Computed values

beta-trisilicon tetranitride by HSE06 with spin-orbit coupling where it matters, at 300 K => n-type DOS effective mass md* at the HSE06 level 0.73 m_e
Pu₂Ga [P6₃/mmc, No. 194] by DFT (r2SCAN) => formation enthalpy -0.41 eV per atom
HgCdTeSe [Cc, No. 9] by r²SCAN+rVV10 => bulk elastic modulus 47 GPa
Ti₃TaC₂N₂ [R3̄m, No. 166] by DFT (r2SCAN) => mass density 7.76 g/cc, decomposition energy (negative if stable) 20 meV atom⁻¹, atomization energy per atom 7.26 eV per atom, DOS at the Fermi level 0.35 per eV per atom
CaAs₂P [P1̄, No. 2] by r²SCAN+rVV10 => total magnetic moment per atom 0.00 Bohr magnetons per atom
CaCu₂O₄ [I4₁/a, No. 88], element: Cu by PBEsol+U+V (U and V by linear response) => PBEsol+U+V max. site moment 0.00 μB
MgCd₃Te₄(001) [I4̄2m, No. 121] by r²SCAN+rVV10 => surface energy 0.45 J m-2
Mo₂Cr [Cmcm, No. 63] by DFT (r2SCAN) => formation enthalpy 0.14 eV per atom
KCu₂NbS₄ [Ama2, No. 40] by DFT (r2SCAN) => computed minimum direct energy gap 1.99 eV
TlAgPbAs₂S₅ [P1̄, No. 2], Pd_As by r²SCAN+rVV10, against HSE06's band edges => donor depth below Ec 1.68 eV, EA − EV 0.84 eV, depth of the defect's deepest level from the nearer band edge 0.84 eV
MgBeSn2As4 [I-4], Cu on Mg's site by the study of a defect (r²SCAN+rVV10, against HSE06's band edges) => energy of formation of the defect with the Fermi energy at the gap centre, in the growth limit that favours it 0.19 eV, defect formation energy at mid-gap on the lowest-energy site under the most favorable growth conditions 0.19 eV
NaSnSbTe3 [P3m1] by the study of doping limits (r²SCAN+rVV10, against HSE06's band edges) => n-type dopability limit below the conduction-band minimum (CBM) 0.53 eV, EF − EV at the p-type doping limit 0.07 eV
stannite CuZn₂InS₄ [I4̄2m, No. 121], V_Cu⁰, in the copper-rich limit by DFT (r2SCAN) => ΔEf 0.92 eV
MoZn7 [Fm-3m] by DFT (r2SCAN) => formation enthalpy -0.01 eV per atom
Ge₂SiAs₃ [C2/m, No. 12] by optB86b-vdW => formation enthalpy -0.04 eV per atom
MnIr8 [I4/mmm] by DFT (r2SCAN) => total magnetic moment per atom 0.13 Bohr magnetons per atom